Computed values

compound	symmetry	method	net magnetization [μB per atom]
Na3SrEu2Sb2As	#38	r²SCAN+rVV10	1.56
Sc6Mn5Al7	P63/mcm	DFT (r2SCAN)	0.44